Simulation summary

Crystal	System	Method	min. d(Ti–Ti), intracluster [Å]	d_min to surface N [Å]	Cluster charge by Bader (QTAIM) partitioning [e]	Cluster net spin magnetic moment from Hirshfeld analysis [μ_B]	Cluster adhesion energy referenced to the unrelaxed gas-phase cluster in its supported shape (positive means bound) [eV]
a 4-atom Ti cluster on bare TiN(100)	lowest flat-lying form	r2SCAN+rVV10	2.61	1.93	1.39	1.3	10.10